First-principles data

| crystal | symmetry | functional | remark | formation energy [eV per atom] |
|---|---|---|---|---|
| O5TaV | Pm, #6 | PBE | doubtful: it includes the strain energy of another functional's geometry | -2.46 |
| O5Pb3V | I4/mcm, #140 | WC | doubtful: it includes the strain energy of another functional's geometry | -1.58 |